Computed values

α-cristobalite SiO2(101) with 4.9 single silanols per nm², adsorbed product of the step O-GaEt2* + H2O → O-GaEt(OH)* + C2H6 (earlier: GaEt3 binds at O-H and loses Et as C2H6), coverage 0.61 per nm² | r2SCAN on r2SCAN+rVV10 geometries (remark: the product may have lower forms) | ΔVL on adsorption with respect to the adsorbate-free substrate -0.41 eV